First-principles data

chemisorbed oxygen on Zr(0001) by BEEF-vdW (VASP, free layers: 2, layers: 4) → O adsorption energy at 1/4 ML coverage -5.74 eV, ΔΦ at 1/4 ML -0.09 eV, perpendicular O vibrational frequency at 1/4 ML 410 cm^-1
oxygen on Rh(111) by HSE06 (our DFT code) → O adsorption energy at 1/4 ML coverage -1.65 eV, ΔΦ at 1/4 ML 1.06 eV
C hopping along Ge(for O)-Si⁴⁺-O at a Si(110)/SiO2 interface, model A (around 7: Si-O-Si 128° and 145°) at -0.1% strain by PET-MAD (a learned potential) → formation energy with respect to the atom in crystalline silicon -1.04 eV, hop reaction energy (EFS − EIS) 4.14 eV
(20-21) GB in Ru containing C interstitials at sites 1, 2 and 3 by PET-MAD (a learned potential) → average segregation energy per defect 0.126 eV, EGB 1.08 J/m2, GB excess volume 1.07 Å
Se_Ge at the a-Ti0.50(Si,Ge)0.50/Si0.5Ge0.5 interface (wide sample 3, plane 1, site 5, neighbors: 3 Ti, 1 Ge, 1 Si) by r2SCAN (VASP, unrelaxed) → segregation energy E_seg from the bulk -2.88 eV, ΔΦBn -0.0751 eV
interstitial As in the amorphous film of an a-Ti0.33Si0.67/Si contact (site 1, coordinated by 4 Si, sample 4) by PET-MAD (a learned potential, unrelaxed) → segregation energy E_seg from the bulk 1.32 eV
oxygen on Ru(0001), after 30 L of O2 at 400 K by kinetic Monte Carlo on the mean of r2SCAN and BEEF-vdW → Θ(O) 0.67 ML
interstitial B in the amorphous film of an a-Ti0.50(Si,Ge)0.50/Si0.5Ge0.5 contact (site 3, 3 Ti, 4 Ge and 1 Si neighbors, sample 16) by a tunnelling model on HSE06 (our DFT code, unrelaxed) → log₁₀ of the contact resistance-area product in Ω·cm² -8.97
monolayer Pd/Au(111) surface with oxygen adsorbed from 1000 L of O2 at 200 K by kinetic Monte Carlo on r2SCAN (our DFT code) → Θ(O) 0.26 ML
O hopping along O-Si⁴⁺-O at a Si(001)/SiO2 interface, model A (around 1: Si-O-Si 118° and 132°) by HSE06 (VASP, on relaxed structures, test path: True) → hop reaction energy (EFS − EIS) -0.387 eV, migration barrier 0.204 eV
a (20-21) grain boundary in Ru with S in hole 1 and O in hole 2 by r2SCAN (CP2K, on a learned potential's structure) → specific GB resistivity γ 0.885 fΩ m²
the insertion of BCl into H3Ge-Cl by OrbMol (a learned potential, on PBE0 structures) → E_bind of the complex 8.26 kJ mol⁻¹, ΔE‡ for insertion 22.36 kJ mol⁻¹, reaction energy ΔE -254.06 kJ mol⁻¹
Cl-doped W Σ5(310) GB (interstitial site 1) by PET-MAD (a learned potential) → average segregation energy per defect -3.49 eV, EGB -1.36 J/m2, GB excess volume 1.10 Å
interstitial In in the amorphous film of an a-Ti0.50(Si,Ge)0.50/Si0.5Ge0.5 contact (site 1, 1 Ti, 5 Ge and 2 Si neighbors, sample 15) by a tunnelling model on r2SCAN (VASP, relaxed, spin orbit: False) → log₁₀ of the contact resistance-area product in Ω·cm² -9.06
Ge hopping along O-Zn(for Si⁴⁺)-O at a Si(111)/SiO2 interface, model A (around 8: Si-O-Si 131° and 117°) by HSE06 (CP2K, on relaxed structures, mesh: 1, spin orbit: False) → formation energy with respect to the atom in crystalline silicon -1.78 eV, migration barrier 0.412 eV
silicon contacted by amorphous Ti0.50Si0.50 (sample 22) with B in place of Si at site 2 of plane 3 (4 neighboring Si atoms) by HSE06+SOC → segregation energy E_seg from the bulk -0.634 eV, ΔΦBn 0.646 eV